First-principles data

## amorphous SiO2 surface bearing 4.1 OH groups per nm², bis(ethylcyclopentadienyl)ruthenium adsorbed on a full inhibitor layer of (dimethylamino)trimethylsilane (bound by SiMe3(NMe2) + H* → SiC3H9* + C2H7N; 2.8 per nm²), supercell area 1.45 nm², p_gas = 10 Pa
transition-state theory on optB88-vdW//r2SCAN+rVV10 results
remark: not checked against measurements; one patch of a glass that a learned potential made; the slab has a lower form; with estimated vibrations
common logarithm of the fraction of sites occupied by the intact molecule at equilibrium at 250 °C, disregarding reactions: -6.8